Calculated properties

Within DFT-r2SCAN, La2Mg3Sn2 (No. 12) is found to have a nearest neighbours (Mg–Sn) of 2.93 Å, a nearest neighbours (Mg–Mg) of 3.05 Å and a nearest neighbours (La–Sn) of 3.34 Å. Within r2SCAN+U, KCrCl2F (No. 123) is found to have an interband ε2 (3 eV) of 0.02 and an interband ε2 (5 eV) of 0.39. AgZr2Se4 (No. 227) was studied in r2SCAN+rVV10, where its electrons per atom (filled shells, Ag 4d) equals 9.8, its band centre from the Fermi level (filled shells, Ag 4d) equals -4.75 eV, its electrons per atom (filled shells, Zr 4d) equals 2.7, its electrons per atom (filled shells, Se 4p) equals 4.6 and its band centre from the Fermi level (filled shells, Se 4p) equals -4.05 eV. Within DFT-r2SCAN, SrRh2Zn2 (No. 139) is found to have a mean Bader charge (Sr) of 1.39 e, a mean Bader charge (Rh) of -0.87 e and a mean Bader charge (Zn) of 0.18 e.